DFT results

compound; symmetry; case; theory; energy of the lowest plasmon for the best-conducting or the mean polarisation [eV]
Mg2Ga2Al; P4/mbm; wavelength: 250, thickness: 10; PBEsol, for the best-conducting or the mean polarisation; 13.31
RbBa3Bi4O12; R-3c; -; r²SCAN, for the best-conducting or the mean polarisation; 1.78